1. ScLuGe2O7 (C2): DFT-PBEsol formation energy -2.62 eV/atom
2. Ga2AlPAs2 (Imm2), (010) surface, 5.9 Å film: DFT-r2SCAN ionization energy 5.66 eV
3. NbTa2Te6(010) slab (C2/m), 7.2-Å-thick slab: DFT-PBEsol calculated band gap 0.00 eV
4. SnCdNa2S4(001) slab (I-42m), 16.4-Å-thick slab: DFT-r2SCAN ionization energy 6.47 eV
5. SnSi5(010) slab (Imm2), 17.8 Å film with H-terminated surfaces: DFT-PBEsol electron affinity 3.85 eV
6. SnGe2STe2 (P3m1): RPBE calculated band gap 0.63 eV
7. NiCdS2 (P3m1), substitutional Ga impurity at the Cd site, 11.1% Ga doping: DFT-PBE (remark: doubtful: the average over energy may be far from the value at the Fermi level itself, and can even change the other way) density of states within about 0.4 eV of the Fermi level 0.673 states/eV per atom, spin polarisation near the Fermi level -36.71 %
8. GaAl5In2N2As6 (Cm): PET-OMAD-S (machine-learned potential) volume 20.5 Å³/atom
9. ZnGe2SiTe2 (R3m): DFT (LDA) (remark: doubtful: it includes the strain energy of another functional's geometry) formation energy 0.05 eV/atom
10. Al2GaInP4 (Pm), substitutional Ge impurity at the P site (next to 1 Al, 2 Ga and 1 In), 12.5% Ge doping: DFT-PBE lattice constant a 6.986 Å, lattice constant b 3.995 Å, lattice constant c 6.864 Å, mean distance from the doped site to its 4 nearest neighbours 2.491 Å, change in volume per atom 1.726 %
11. Sr4As2O(100) slab (I4/mmm), 9.7-Å-thick slab: HSE06@PBE calculated smallest direct gap 1.052 eV
12. SnGeSSe (R3m), neutral Se interstitial, 28-atom cell: PBE0 calculated widest gap near the Fermi level 1.211 eV, calculated gap between filled and empty levels 1.211 eV
13. ordered GaP0.8As0.2 (Cm), substitutional Sn impurity at the Ga site (site 2 of 5), site fraction 1/15: DFT-PBE (remark: doubtful: it includes the strain energy of another functional's geometry) substitution energy 1.70 eV
14. Hf2GeSiO8 (I-4), neutral O vacancy defect (next to 1 Ge), cell size N_atoms = 24: DFT-PBEsol largest shift of a host atom 0.347 Å
15. Ca2N, (11-20) film, about 9 Å thick, with Sr for the outermost Ca: DFT-PBEsol work function 2.27 eV
16. ordered CdS0.2Se0.8 (R3m): DFT-PBE elastic constant C13 31.77 GPa, elastic constant C33 77.46 GPa, elastic constant C44 12.99 GPa
17. ScCuS2 (P3m1), (11-20) surface, 9.3 Å film: DFT-PBEsol electron affinity 3.89 eV
18. W2MoS3Se3 (Cm), sheet, 2 layers: PBE+D3(BJ) mean distance to the nearest neighbour 2.444 Å, height between the outermost atoms 9.683 Å, mean spacing of the layers 6.247 Å
19. MnP-type PdGe (Pnma), Si substituting for Ge, 12.5% Si: DFT-r2SCAN density of states within about 0.4 eV of the Fermi level 0.269 states/eV per atom
20. Nb2LiNaO6 (R3), neutral interstitial Nb, 40-atom cell, μi = μi(pure element): DFT (LDA) formation energy 1.67 eV
21. AsP (C2), sheet, 1 layer: PBE+D3 electron affinity 3.80 eV
22. Ni2SeS (P-6m2), (11-20) surface, 7.1 Å film: DFT-PBE mean distance to the nearest neighbour 2.254 Å, distance between the film's outermost nuclei 7.517 Å, shortest distance between two atoms 2.209 Å
23. TiMg4N4 (P-43m), substitutional C impurity at the N site, 12.5% C doping: DFT-PBE net spin moment of the cell 1 μB, largest spin moment on one atom 0.328 μB
24. NaCl-type BaO, substitutional La impurity at the Ba site, site fraction 1/16: WC calculated widest gap near the Fermi level 1.909 eV, calculated gap between filled and empty levels 0.000 eV; vs experimental value: undoped BaO (cubic, Fm-3m): band gap 3.8 eV (300 K)
25. zinc-blende SiGe (F-43m), (110) surface, 5.9 Å film, hydrogen-capped: HSE06@PBE calculated smallest direct gap 2.161 eV
26. Ta3GeSi5 (C2), (001) surface, 13.2 Å film: DFT-PBEsol calculated band gap 0.00 eV
27. NiPt2Co(110) slab (Pmmm), 4.3-Å-thick slab: SevenNet-0 (machine-learned potential) surface energy 1.60 J/m2
28. IrTiO4(010) slab (Cmmm), 13.0-Å-thick slab: DFT (LDA) density of states within about 0.2 eV of the Fermi level 0.487 states/eV per atom
29. ordered In0.5Ga0.5S(100) slab (Pmn21), 5.7-Å-thick slab: DFT-PBE electron affinity 4.76 eV
30. Ta4N4SeS3 (I4mm), neutral S vacancy defect (next to 4 N, 4 S and 5 Ta), 24-atom cell, μi = μi(pure element): PET-MAD-S 1.6 (machine-learned potential) formation energy 0.96 eV
31. PtSn3Se2S6 (R-3m): DFT-PBE (remark: doubtful: it includes the strain energy of another functional's geometry) energy of mixing from Sn3PtS8 and Sn3PtSe8 in the R-3m structure 9.399 meV/atom
32. A15 IrTi3, substitutional Hg impurity at the Ir site, site fraction 1/8: WC density of states within about 0.4 eV of the Fermi level 1.289 states/eV per atom